According to r2SCAN, Mo substituting for Cr in quaternary Heusler CrFeCoGa (F-43m) (1 in 8) (remark: doubtful) has an energy of substitution of 0.0 eV.
At the r2SCAN+SOC level, a phosphorus dopant on a tellurium site in Nb<sub>5</sub>Te<sub>4</sub> (#87) (1 out of 12) (remark: doubtful: it includes the strain energy of another functional's geometry) shows an energy of substitution of -1.0 eV.
At the LDA level, a copper dopant on a gallium site in ordered LaIn<sub>0.5</sub>Ga<sub>0.5</sub> (#123) (1 out of 8) (remark: doubtful: it includes the strain energy of another functional's geometry) shows an energy of substitution of 1.2 eV.
At the PBEsol level, Fe substituting for Mn in MnAg3Se4 (I-42m) (1 in 4) shows an energy of substitution of 0.4 eV.
According to PBEsol, Ge substituting for P in Cu3PSe4 (I-42m) (1 in 4) has an energy of substitution of -0.8 eV.
At the PET-OMat-S (machine-learned potential) level, Pt substituting for Ni (site 1 of 3) in Ni3Cu (Pmm2) (1 in 24) shows an energy of substitution of -0.3 eV.
According to r2SCAN, a hafnium dopant on a titanium site in MgTi<sub>3</sub>N (#166) (1 out of 21) has an energy of substitution of 0.3 eV.
According to PBEsol, a gold dopant on a palladium site in Mg<sub>2</sub>YPd (#63) (1 out of 6) has an energy of substitution of 0.0 eV.